Calculated properties

When rhombohedral N in No. 167 is calculated with r2SCAN + spin-orbit coupling, the valence spin splitting is 0.00 meV, the valence spin splitting coefficient α is 0.00 eV Å, the conduction spin splitting is 0.00 meV and the conduction spin splitting coefficient α is 0.00 eV Å.

We ran r2SCAN on tetragonal U₂Pd₂Sn in No. 127 and found that its sizes of spin moments (with spin-orbit coupling, U) is 2.16 μB.

When orthorhombic Ba₃Ag₄Au₄ in No. 71 is calculated with r2SCAN, the mean Bader basin volume (Ba) is 27.2 Å³, the mean Bader basin volume (Ag) is 24.3 Å³ and the mean Bader basin volume (Au) is 29.4 Å³.

We ran r2SCAN on monoclinic KB₃SeO₇ in No. 14 and found that its volume is 14.7 Å³ per atom.

We ran r2SCAN on tetragonal La₂MgIr₃P₄ in No. 115 and found that its electrons per atom (filled shells, P 3p) is 3.6 and its band centre from the Fermi level (filled shells, P 3p) is -4.51 eV.

We ran r2SCAN on orthorhombic Ba₃Pt₂Zn₃ in No. 63 and found that its width of hyperbolic range is 0.00 eV and its mean interband ε2 from 800 to 2500 nm is 32.

When rhombohedral Rb₂CdZnCl₆ in No. 148 is calculated with r2SCAN+rVV10, the nearest neighbours (Zn–Cl) is 2.45 Å, the nearest neighbours (Cd–Cl) is 2.60 Å and the nearest neighbours (Rb–Cl) is 3.36 Å.

When hexagonal Sr₂Ni₁₂P₇ in No. 174 is calculated with r2SCAN, the permittivity at 633 nm (ε1) is -4.2 and the permittivity at 633 nm (ε2) is 16.

When tetragonal YIn(PO₄)₂ in No. 119 is calculated with r2SCAN, the energy above hull is 28 meV/atom, the cohesive energy is 5.75 eV/atom and the density is 4.73 g/cm³.

We ran r2SCAN on monoclinic Sr₆PtZn₂ in No. 14 and found that its energy of formation is -0.30 eV per atom.

When Ba2ZnUTe5 in Cmc21 is calculated with r2SCAN+rVV10, the nearest neighbours (Zn–Te) is 2.58 Å, the nearest neighbours (U–Te) is 3.01 Å and the nearest neighbours (Ba–Te) is 3.40 Å.

When trigonal ZnBeSe₂ in No. 156 is calculated with r2SCAN, the distance to the next valence band is 0.00 eV.

We ran r2SCAN on NiGaAm3S7 in P63 and found that its volume is 21.4 Å³ per atom.

When SrMgZnF6 in P-31c is calculated with r2SCAN, the field gradient Vzz (Sr) is -2.64 ×10²¹ V/m², the field gradient's asymmetry (Sr) is 0.00, the quadrupole coupling size (Sr) is 19.4 MHz, the highest NQR line (Sr) is 3.24 MHz, the field gradient Vzz (Mg) is 0.21 ×10²¹ V/m² and the field gradient's asymmetry (Mg) is 0.00.

When monoclinic Pb₈O₅(PO₄)₂ in No. 12 is calculated with r2SCAN+rVV10 shifted to the HSE06 gap, the refractive index at 589 nm (at 49° from a) is 2.31, the refractive index at 589 nm (along b) is 2.31 and the refractive index at 589 nm (at 40° from c) is 2.35.

We ran r2SCAN on orthorhombic Pd₄SnAs in No. 62 and found that its states at the Fermi level per eV per atom of its element (Pd 4d) is 0.18, its states at the Fermi level per eV per atom of its element (Sn 5s) is 0.059, its states at the Fermi level per eV per atom of its element (Sn 5p) is 0.30, its states at the Fermi level per eV per atom of its element (As 4s) is 0.080 and its states at the Fermi level per eV per atom of its element (As 4p) is 0.35.

When cubic PdSbF₆ in No. 225 is calculated with r2SCAN, the mean Bader basin volume (Pd) is 17.4 Å³, the mean Bader basin volume (Sb) is 9.5 Å³ and the mean Bader basin volume (F) is 16.3 Å³.

We ran r2SCAN on monoclinic Ba₄Pd₂Ag in No. 8 and found that its volume is 37.4 Å³ per atom.

We ran r2SCAN on triclinic BaSrGdNbO₆ in No. 2 and found that its energy above hull is 13 meV/atom, its cohesive energy is 6.46 eV/atom and its density is 6.37 g/cm³.

We ran r2SCAN on B13C2 in R-3m and found that its absorption of a small sphere in water (400 to 700 nm) is 6.3 μm²/μm³ and its absorption of a small sphere in water (700 to 1350 nm) is 22 μm²/μm³.

When rhombohedral RbNa₂TlBr₆ in No. 146 is calculated with r2SCAN+rVV10, the volume is 32.6 Å³ per atom.

When tetragonal YCoRh₂C in No. 123 is calculated with r2SCAN, the net moment is 0.00 μB per atom.

We ran r2SCAN on monoclinic Pd₄AuB in No. 15 and found that its field gradient Vzz (B) is 0.22 ×10²¹ V/m², its field gradient's asymmetry (B) is 0.85, its quadrupole coupling size (B) is 0.220 MHz and its highest NQR line (B) is 0.123 MHz.

When monoclinic Pd₈PtZn₂ in No. 12 is calculated with r2SCAN, the absorption of a small sphere in water (400 to 700 nm) is 16 μm²/μm³ and the absorption of a small sphere in water (700 to 1350 nm) is 3.3 μm²/μm³.